## WTe2 (tungsten ditelluride), Ta dopant on a W site in a sheet, doped with 14.3% tantalum
optB86b-vdW results
remark: doubtful: the moment doesn't fit the electron count, so bands are partly filled on this k-mesh
net spin moment of the cell: 0.555 μB
largest spin moment on one atom: 0.070 μB

## Zr3HfN4 (C2/m), neutral Hf vacancy defect, relative to the pure elements, supercell of 32 atoms
LDA results
remark: doubtful: it includes the strain energy of another functional's geometry
formation energy: 3.61 eV

## Ga2NiLi (Fm-3m), Ru dopant on a Ni site, site fraction 1/8
r2SCAN results
lattice constant a: 5.864 Å
mean distance from the doped site to its 8 nearest neighbours: 2.581 Å
change in volume per atom: 1.401 %

## Bi4SeS3Cl4 (Pm)
PBE+D3(BJ) results
hole mass (harmonic mean over directions): 0.817 m_e

## HfSSe (P-3m1), neutral Se vacancy defect, relative to the pure elements, supercell of 24 atoms
r2SCAN+D3(BJ) results
remark: doubtful
formation energy: 4.07 eV

## diamond cubic Si (Fd-3m)
PBEsol results
longitudinal speed of sound in a polycrystal: 8.696 km/s
transverse speed of sound in a polycrystal: 5.139 km/s
elastic Debye temperature: 623.1 K
measured: longitudinal speed of sound = 9.04 km/s, transverse speed of sound = 5.41 km/s, Debye temperature = 625 K (approximate value)

## Ga2InP2As (I-4m2), S dopant on an As site, site fraction 1/5
PBE results
substitution energy: 0.34 eV

## NiSi (nickel monosilicide), (001)-oriented slab, around 8 Å in thickness
PBE results
work function: 4.39 eV

## HfTiO4 (hafnium titanate) (P-42_1m), (100) facet, film thickness 7.1 Å
MACE-MPA-0 (machine-learned potential) results
surface energy: 0.86 J/m2

## Al4SbAs3 (P-43m)
rSCAN results
remark: doubtful: it includes the strain energy of another functional's geometry
formation energy: -0.52 eV/atom

## Bi4SeS4Te (Cm)
HSE06 results
calculated band gap: 0.91 eV

## LiScO2 (lithium scandate) (P4_12_12), (001) facet, film thickness 4.9 Å
r2SCAN results
ionization potential: 5.06 eV

## NbTaCN (R3m), O dopant on a N site, doped with 25% oxygen
PBEsol results
density of states within about 0.4 eV of the Fermi level: 0.323 states/eV per atom

## Ga3Pt2 (P-3m1), Au dopant on a Pt site, site fraction 1/12
r2SCAN+rVV10 results
density of states within about 0.4 eV of the Fermi level: 0.213 states/eV per atom

## CoKO2 (I-4), neutral O vacancy defect, 32-atom simulation cell
PBE results
remark: doubtful
calculated widest gap near the Fermi level: 0.414 eV
calculated gap between filled and empty levels: 0.000 eV

## Zn2MgCdSe4 (P-42m)
PET-OMat-S (machine-learned potential) results
transverse speed of sound in a polycrystal: 2.139 km/s
elastic Debye temperature: 240.6 K

## AlGaNP (Cm)
PET-OMAD-S (machine-learned potential) results
formation energy: -0.56 eV/atom

## GaInB2N4 (Pm)
r2SCAN results
remark: doubtful: it includes the strain energy of another functional's geometry
formation energy: -0.33 eV/atom

## NbTa2N3 (Amm2), O dopant on a N site (next to 2 Nb and 4 Ta), site fraction 1/15
MACE-MPA-0 (machine-learned potential) results
substitution energy: -0.43 eV

## cubic perovskite barium titanate
PBE results
highest zone-centre vibration of the computed cell: 706.5 cm⁻¹

## CdNa2Cl4 (Pbam), neutral native Cl interstitial, relative to the pure elements, supercell of 28 atoms
MACE-MPA-0+D3(BJ) (machine-learned potential) results
remark: doubtful
formation energy: 0.31 eV

## FeNi(100) surface (C2/m), film thickness 16.5 Å
revPBE results
density of states within about 0.2 eV of the Fermi level: 0.985 states/eV per atom
spin polarisation near the Fermi level: -67.93 %
largest spin moment on one atom: 2.836 μB

## GeSiO4 (Cmmm)
r2SCAN results
volume: 8.5 Å³/atom

## 2H epsilon-gallium selenide, neutral Ga on the Se site (site 1 of 2), in the gallium-rich limit, using a cell of 32 atoms
optB86b-vdW results
remark: doubtful: it includes the strain energy of another functional's geometry
formation energy: 1.59 eV